Calculated properties

formula  system  functional  remark  atoms-in-molecules (AIM) charge of the reacting Ru atom at the transition state [e]  atoms-in-molecules (AIM) charge of the reacting Si atom at the transition state [e]  atoms-in-molecules (AIM) charge of the reacting H atom at the transition state [e]
Ru(0001) (clean surface)  reaction SiH3(NiPr2) → SiH2(NiPr2)* + H* (SiH3(NiPr2) = (diisopropylamino)silane) at a full inhibitor layer of (dimethylamino)trimethylsilane (bound by SiMe3(NMe2) → SiC5H14N* + ½ H2; 1.9 per nm²), 1.57 nm² of surface per supercell  r2SCAN+rVV10  other bonds change too; the inhibitors move aside, over an unknown barrier  -0.09  1.66  -0.20